{"compound": "Sc5CoGa4", "space_group": "P4/mmm", "system": "-2% biaxial strain in the (001) plane", "method": "LDA", "density of states within about 0.2 eV of the Fermi level [states/eV per atom]": 0.515, "spin polarisation near the Fermi level [%]": -1.06, "largest spin moment on one atom [μB]": 0.532}